First-principles data

## Si5C3 [I-42m]
rev-vdW-DF2 results
computed electronic band gap: 0.23 eV